Computed values

HSE06+D3 predicts that SeO₂ (selenium(IV) oxide) (Pmc2₁, #26) has an absorption edge at α = 10 μm⁻¹ of 5.686 eV, a 589 nm reflectivity of 9.831 %, a refractive index at 589 nm of 1.914, an optical constant k at λ = 589 nm of 0.000, a refractive index at 193 nm of 2.406 and an optical constant k at λ = 193 nm of 0.896. Measurements on SeO2 (P42/mbc) find a refractive index of 1.76 (at 589 nm).

HSE06 hybrid DFT gives ordered Hf₂In₀.₅Ga₀.₅ (Cmmm, #65) (ε_[010] = +2.4%, uniaxial) a near-Fermi-level density of states (DOS, window half-width ≈ 0.2 eV) of 0.298 states/eV per atom.

DFT (PBEsol) predicts that PdSn3P4 (Amm2) has a near-Fermi-level density of states (DOS, window half-width ≈ 0.4 eV) of 0.285 states/eV per atom and an energy relative to the ordered I-42m structure of 35.26 meV/atom.

BLYP predicts that ZrIrCo₄ (F-43m, #216) (+1.5% [001] uniaxial strain, lateral dimensions fixed) has a net spin moment of 1.00 μ_B/atom.

DFT-LDA gives IrRu₅ (Cmmm, #65) ((001) in-plane biaxial strain of -2%) a near-Fermi-level density of states (DOS, window half-width ≈ 0.2 eV) of 0.981 states/eV per atom.

DFT (PBEsol) predicts that Y₃Ni₂Ag₃ (P-62m, #189) (+2% (0001) biaxial strain, out-of-plane dimension fixed) has a strain energy E_s of 9.531 meV/atom and a mean in-plane stress (negative in compression) of 3.736 GPa.

DFT (PBEsol) predicts that IrNi₃Ag₆Al₂ (P3m1, #156) has a ΔE_f of 0.10 eV per atom.

HISS predicts that Ti₂ZnGa₃ (Cmmm, #65) (ε_[100] = -1%, uniaxial) has a near-Fermi-level density of states (DOS, window half-width ≈ 0.2 eV) of 0.270 states/eV per atom.

PET-OMat-S (machine-learned potential) predicts that Rb₂NiBr₅ (I4mm, #107) has a Hill shear modulus of 4.85 GPa, a Young's modulus E in the Hill approximation of 12.64 GPa, a stiffness matrix element C11 of 16.68 GPa, a stiffness matrix element C12 of 7.79 GPa, a stiffness matrix element C13 of 8.31 GPa and a stiffness matrix element C33 of 13.73 GPa.

PET-OMAD-S (machine-learned potential) gives PtCuZn₄ (C2/m, #12) (remark: without LO-TO splitting) a highest Γ-point phonon frequency of 211 cm^-1.

r2SCAN meta-GGA predicts that CaInF6 (Fm-3m) has a unit cell dimension a of 8.643 Å, a crystal density of 2.767 g/cc and a ⟨d_NN⟩ of 2.096 Å.

PET-OMat-S (machine-learned potential) predicts that MnPt₇Si₂ (I4/mmm, #139) has a bulk elastic modulus of 199 GPa.